Computed values

Within HSE06, MgCs₂Te₂ (#136) is found to have a calculated band-gap energy of 1.90 eV.

Within r2SCAN+rVV10, the (101̄4) surface of ordered Mg₀.₅Cd₀.₅S (#166) is found to have an IP of 5.58 eV.

α-GeTe was studied in r2SCAN+rVV10, where its calculated band-gap energy equals 0.51 eV. Experiment gives GeTe (R3m) an optical gap of 0.8 eV (crystalline, approximate absorption edge, probably Burstein-shifted above the true gap).

MgHPO3·H2O (Ama2) was studied in r2SCAN+U+rVV10, where its ρ equals 2.34 g/cm³.

Within r2SCAN, NbGa₄O₈ (#12) is found to have an E_form of -2.23 eV/atom.

The (110) surface of RhYTe (#216) was studied in r2SCAN, where its adsorption energy of intact H₂ (r²SCAN) equals -0.16 eV.

Within r2SCAN, fergusonite NbYO₄ (#15) is found to have a compression modulus of 151 GPa.

RbWF6 (R-3) was studied in r2SCAN (remark: the magnetic order is undecided), where its magnetic moment equals 0.12 μB per atom.

TlLiNaRbF₆ (#14) was studied in HSE06, where its calculated band-gap energy equals 5.36 eV.

ordered Ba₀.₅Sr₀.₅TiO₃ (#123) was studied in HSE06, where its magnetic moment equals 0.00 μB per atom.

Within DD-r2SCANH, KNOF₂ (#62) is found to have a calculated band-gap energy of 8.23 eV.

ordered In₀.₅Al₀.₅P (#33) was studied in r2SCAN+rVV10, where its ρ equals 3.72 g/cm³, its energy above the convex hull of competing phases equals 2 meV atom⁻¹ and its cohesion energy equals 3.91 eV/atom.

Within r2SCAN+rVV10, RbPb₄As₃O₁₂ (#173) is found to have a volume of 16.4 A^3/atom.

VBeLiO₄ (#146) was studied in r2SCAN, where its volume equals 10.9 A^3/atom.

Within HSEsol, Li3Ga5N6 (Cm) is found to have a calculated minimum direct energy gap of 2.90 eV, a calculated Eg^SOC of 2.90 eV, a ρ of 5.26 g/cm³ and an energy above the convex hull of competing phases of 68 meV atom⁻¹.

Within r2SCAN, the (010) surface of Ti₇O₁₃ (#12) is found to have a work function Φ of 3.84 eV.